First-principles data

| formula | space group | case | theory | remark | result |
|---|---|---|---|---|---|
| KTlS | P3m1 | - | PBEsol+D3(BJ) | without LO-TO splitting | highest zone-center phonon 230 cm⁻¹ |
| F6LiTa | C2/m, monoclinic | with the lattice vectors of LiVF6 | PBEsol | without LO-TO splitting | highest zone-center phonon 707 cm⁻¹ |
| Cu3TiZn4 | P4/mmm, tetragonal | - | HSE06 | - | lowest optical phonon at the zone centre (negative if imaginary) 99.18 cm⁻¹ |
| O2PbTiZr | Cmcm, orthorhombic | - | optB88-vdW | - | magnetic moment 0.16 μB per atom |